When PbFCl-type YOCl (applied [001]–[100] shear of +1.12%) is calculated with r2SCAN, the strain energy is 0.202 meV per atom and the shear stress is 0.344 GPa.

We ran PBEsol on AlGaIn₂Sb₄ (#115) (+2% [001] uniaxial strain) and found that its strain energy is 1.763 meV per atom and its uniaxial stress (tension positive) is 0.901 GPa.

When Al₂Ir (#123) (biaxially strained by +2% in the (001) plane) is calculated with MACE-MPA-0 (machine-learned potential), the strain energy is 14.06 meV per atom and the average in-plane stress (σ_xx + σ_yy)/2 (tensile > 0) is 6.362 GPa.

When B1 CaSe (-1.2% [111] uniaxial strain) is calculated with LDA, the strain energy is 0.854 meV per atom and the uniaxial stress (tension positive) is -0.922 GPa.